CaPb3/diamond(001) interface / r2SCAN with HSE06 band edges (remark: this method failed its lab check) / φ_Bn 4.53 eV / φ_Bp 0.76 eV
Sr4As2O(001) covered by InGaP2(001) [zincblende (100)] / r2SCAN+rVV10 with HSE06 band edges / valence band offset of the film with respect to the substrate -0.23 eV / conduction band offset of the film with respect to the substrate -0.20 eV
CuGa2 on SiGe(001) / r²SCAN / interface energy 0.77 J m-2
ScAl3(111) on top of Ta2O5(100) / r2SCAN+rVV10 (remark: this method failed a lab check: work of separation) / work of separation 1.36 J m-2
ZrGa2 on AlGaN2(0001) / r²SCAN / interface energy 1.34 J m-2
HgIn(11-20)/Si2CN4(100) interface / r2SCAN+rVV10 with HSE06 band edges (remark: this method failed a lab check: a barrier's change between two metals on one substrate) / φ_Bn 3.40 eV / φ_Bp 2.37 eV
Pb2O3(100) covered by CdTe(110) / r2SCAN+rVV10 with HSE06 band edges / valence band offset of the film with respect to the substrate 1.67 eV / conduction band offset of the film with respect to the substrate 0.97 eV
K(110)/hexagonal MoS2(0001) interface / r2SCAN+rVV10 with HSE06 band edges (remark: this method failed a lab check: a barrier's change between two metals on one substrate) / φ_Bn 0.40 eV / φ_Bp 1.05 eV
GeS/PdS2 heterobilayer / HSE06 with r2SCAN's spin-orbit shift / calculated bandgap of the bottom layer 2.214 eV / calculated bandgap of the top layer 2.380 eV
Pd(111)/CaSnO3(001) / r2SCAN+rVV10 / metal–substrate distance 1.73 angstrom
In0.8125Al0.1875As/InAs on InAs(001) / HSE06 with spin–orbit coupling / conduction band offset of the second layer with respect to the first layer -0.240 eV / valence band offset of the first layer with respect to the second layer -0.049 eV / calculated bandgap of the first layer 0.589 eV / calculated bandgap of the second layer 0.300 eV
crystalline Nb3AlN4 gate on amorphous ZrO2 / r²SCAN (remark: a learned potential made the glass) / work function of the separated electrode 2.810 eV / work per unit area to separate the interface without relaxation 2.316 J m-2
P4/mmm PdHg(111) on R-3m B6P(10-11) / r2SCAN+rVV10 / smallest cross-interface atomic separation 2.13 angstrom / interface dipole (ID) -1.13 eV
R-3m Bi4Se3(0001) on P21/m ZrS3(001) / r2SCAN+rVV10 / smallest cross-interface atomic separation 3.71 angstrom / interface dipole (ID) -0.60 eV
cubic GaN(110) on top of SiC(110) (F-43m) / r2SCAN+rVV10 / work of separation 6.00 J m-2 / min. cross-interface atomic distance 1.79 angstrom / interfacial dipole step Δ_dip -0.97 eV
Pm-3m PrCd(100) on P63/m Si3N4(10-10) / r2SCAN+rVV10 with HSE06 band edges (remark: this method failed a lab check: a barrier's change between two metals on one substrate; 4f levels left out) / φ_Bn 3.26 eV / φ_Bp 2.53 eV